Calculated properties

[transition-state theory on rev-vdW-DF2//r2SCAN+rVV10] a-Al2O3 with an OH site density of 7.2 sites/nm², MoO2Cl2 adsorbed on a full inhibitor layer of CF3COOH (bound by CF3COOH + OH* → C2O2F3* + H2O; 3.6 per nm²), less one molecule per cell,, 1.11 nm² supercell, gas pressure 10 Pa (remark: not checked against measurements; one patch of a glass that a learned potential made; the slab has a lower form; with estimated vibrations): log10 of the equilibrium fractional coverage by the intact molecule at 400 °C, ignoring reactions = -7.6
[transition-state theory on r2SCAN+rVV10] a-Si3N4 surface bearing 4.3 NH2 groups and 4.3 NH groups per nm², tricarbonyl(trimethylenemethane)ruthenium adsorbed on a full inhibitor layer of 2,2,6,6-tetramethyl-3,5-heptanedione (enol) (bound by Hthd + NH2* → C11H19O2* + NH3; 1.7 per nm²), less one molecule per cell,, 1.16 nm² supercell, gas pressure 10 Pa (remark: not checked against measurements; one patch of a glass that a learned potential made; the reference layer relaxed to a lower form; the slab has a lower form; with estimated vibrations): log10 of the equilibrium fractional coverage by the intact molecule at 250 °C, ignoring reactions = -7.1
[transition-state theory on rev-vdW-DF2//r2SCAN+rVV10] W (110), bare, Mo(CO)6 adsorbed on a full inhibitor layer of CF3COOH (bound by CF3COOH → C2OF3* + O* + ½ H2; 3.4 per nm²), less one molecule per cell,, 1.48 nm² supercell, gas pressure 10 Pa (remark: not checked against measurements; the adsorbed precursor has a lower state, perhaps behind a barrier; with estimated vibrations): log10 of the equilibrium fractional coverage by the intact molecule at 250 °C, ignoring reactions = -5.2
[transition-state theory on r2SCAN+rVV10] Ru (0001), bare, (cyclopentadienyl)trimethoxohafnium adsorbed on a full inhibitor layer of acetylacetone (enol) (bound by Hacac → C5H7O2* + ½ H2; 2.5 per nm²), less one molecule per cell,, 1.57 nm² supercell, gas pressure 10 Pa (remark: not checked against measurements; with estimated vibrations): log10 of the equilibrium fractional coverage by the intact molecule at 250 °C, ignoring reactions = -6.5